DFT results

Within LAK on r2SCAN geometries, an In atom (neighbours O at 2.04, 2.10, 2.23, 2.29, 2.33 and 2.63 Å; nearest metal Ga at 2.92 Å; 3.8 Å from the defect) at an O vacancy (charge +2; the missing O was bonded to 1 In, 1 Ga and 1 Zn; nearest metals Ga at 1.7 Å, Zn at 2.4 Å, In at 2.9 Å, Zn at 3.1 Å and In at 3.6 Å) in amorphous InGaZnO4 (cooled at 270 K/ps) (remark: such values missed their lab check, which had only other elements; a learned potential made the glass; the structure isn't a minimum in HSE06; the sign means little, as η is near 1) is found to have a C_Q(¹¹⁵In) of 181 MHz and an EFG asymmetry parameter η of 0.90.

An In atom (bonded to 7 O; to 6 O without the defect; 3.15 Å from the defect) at an O vacancy holding one H (charge +1; as H on metal; the missing O was bonded to 2 In and 2 Ga; nearest metals In at 2.2 Å, Ga at 2.4 Å, Ga at 2.4 Å, In at 2.8 Å and Ga at 3.4 Å) in indium gallium oxide (amorphous, 1 In per 1 Ga) was studied in r2SCAN meta-GGA (remark: such values missed their lab check, which had only other elements; a learned potential made the glass), where its C_Q(¹¹⁵In) equals -229 MHz and its EFG asymmetry parameter η equals 0.54.

Within r2SCAN meta-GGA, an In atom (bonded to 6 O; 2.68 Å from the defect) at an O vacancy holding two H (charge +2; as one H on metal and a hydroxyl; the missing O was bonded to 4 In; nearest metals In at 2.1 Å, In at 2.2 Å, In at 2.3 Å, In at 2.7 Å and In at 3.6 Å) in amorphous In-Ga-Zn-O (In:Ga:Zn = 4:1:1) (remark: such values missed their lab check, which had only other elements; a learned potential made the glass; includes a lasting rearrangement of the glass) is found to have a C_Q(¹¹⁵In) of -180 MHz and an EFG asymmetry parameter η of 0.36.

An In atom (bonded to 5 O at 2.02 to 2.27 Å) in amorphous In2O3 (defect-free, quenched sample 2) was studied in LAK on r2SCAN geometries (remark: such values missed their lab check, which had only other elements; a learned potential made the glass), where its C_Q(¹¹⁵In) equals 159 MHz.

An In atom (with a share of the trapped electrons; neighbours O at 2.11, 2.12, 2.17 and 2.19 Å; nearest metal Ga at 2.91 Å; 2.16 Å from the defect) at an O vacancy (charge 0; the missing O was bonded to 2 In and 1 Ga; nearest metals Ga at 1.6 Å, In at 2.2 Å, In at 2.6 Å, Ga at 3.0 Å and In at 3.6 Å) in indium gallium oxide (amorphous, 3 In per 1 Ga) was studied in HSE06 on r2SCAN geometries (remark: such values missed their lab check, which had only other elements; a learned potential made the glass), where its C_Q(¹¹⁵In) equals -159 MHz and its EFG asymmetry parameter η equals 0.78.

An In atom (neighbours O at 2.12, 2.13, 2.18, 2.20 and 2.34 Å; H at 1.86 Å; nearest metal In at 3.04 Å; 1.86 Å from the defect) at interstitial H (charge -1; as H on metal; nearest metals In at 1.9 Å, In at 2.0 Å, Ga at 2.6 Å, Ga at 3.1 Å and In at 3.1 Å) in amorphous In-Ga-Zn oxide (In:Ga:Zn = 2:2:1) was studied in HSE06 on r2SCAN geometries (remark: such values missed their lab check, which had only other elements; a learned potential made the glass; usually not the lowest form at this charge), where its C_Q(¹¹⁵In) equals -125 MHz and its EFG asymmetry parameter η equals 0.33.

An In atom (bonded to 6 O; 2.91 Å from the defect) at interstitial H (charge +1; as a hydroxyl; nearest metals Zn at 2.2 Å, In at 2.6 Å, In at 2.7 Å, In at 2.8 Å and In at 2.9 Å) in amorphous In-Ga-Zn oxide (In:Ga:Zn = 10:1:1) was studied in HSE06 on r2SCAN geometries (remark: such values missed their lab check, which had only other elements; a learned potential made the glass), where its C_Q(¹¹⁵In) equals 199 MHz.

An In atom (bonded to 6 O; 3.47 Å from the defect) at interstitial H (charge -1; as H on metal; nearest metals Zn at 1.8 Å, In at 1.8 Å, Ga at 2.3 Å, Zn at 2.6 Å and In at 3.5 Å) in amorphous In-Ga-Zn-O (In:Ga:Zn = 3:1:2) was studied in LAK on r2SCAN geometries (remark: such values missed their lab check, which had only other elements; a learned potential made the glass; usually not the lowest form at this charge), where its C_Q(¹¹⁵In) equals 218 MHz.

Within LAK on r2SCAN geometries, an In atom (bonded to 7 O; to 6 O without the defect; 3.31 Å from the defect) at interstitial H (charge -1; as a hydroxyl; nearest metals Ga at 2.4 Å, Zn at 2.5 Å, Ga at 2.8 Å, Ga at 2.9 Å and In at 3.0 Å) in amorphous In-Ga-Zn oxide (In:Ga:Zn = 4:2:3) (remark: such values missed their lab check, which had only other elements; a learned potential made the glass; it may ionize in a larger cell; metals trap two of the electrons, and in HSE06 such forms are almost never as stable as charge +1; includes a lasting rearrangement of the glass) is found to have a C_Q(¹¹⁵In) of -223 MHz.

An In atom (bonded to 6 O at 2.17 to 2.59 Å) in amorphous In-Ga-Zn-O (In:Ga:Zn = 2:1:1) (pristine, quenched model 7) was studied in r2SCAN with semicore states (remark: such values missed their lab check, which had only other elements; a learned potential made the glass), where its C_Q(¹¹⁵In) equals 178 MHz.

An In atom (with a share of the trapped electrons; neighbours O at 2.19, 2.25, 2.25, 2.28 and 2.31 Å; nearest metal Ga at 2.76 Å; 1.67 Å from the defect) at an O vacancy (charge 0; the missing O was bonded to 1 In, 2 Ga and 1 Zn; nearest metals Ga at 1.6 Å, In at 1.7 Å, Ga at 2.5 Å, Zn at 2.6 Å and In at 3.8 Å) in amorphous In-Ga-Zn-O (In:Ga:Zn = 1:2:1) was studied in HSE06 on r2SCAN geometries (remark: such values missed their lab check, which had only other elements; a learned potential made the glass), where its C_Q(¹¹⁵In) equals -164 MHz and its EFG asymmetry parameter η equals 0.31.

Within r2SCAN meta-GGA, an In atom (bonded to 5 O and 1 H; to 5 O without the defect; 1.90 Å from the defect) at interstitial H (charge -1; as H on metal; nearest metals In at 1.9 Å, In at 1.9 Å, In at 2.8 Å, Zn at 3.0 Å and Zn at 3.2 Å) in amorphous In-Ga-Zn-O (In:Ga:Zn = 5:1:6) (remark: such values missed their lab check, which had only other elements; a learned potential made the glass; usually not the lowest form at this charge; the sign means little, as η is near 1) is found to have a C_Q(¹¹⁵In) of -94 MHz and an EFG asymmetry parameter η of 0.97.

An In atom (bonded to 5 O; 2.99 Å from the defect) at interstitial H (charge +1; as a hydroxyl; nearest metals In at 2.6 Å, In at 2.7 Å, In at 2.9 Å, In at 3.0 Å and In at 3.2 Å) in indium zinc oxide (amorphous, 5 In per 1 Zn) was studied in r2SCAN meta-GGA (remark: such values missed their lab check, which had only other elements; a learned potential made the glass), where its C_Q(¹¹⁵In) equals 300 MHz and its EFG asymmetry parameter η equals 0.75.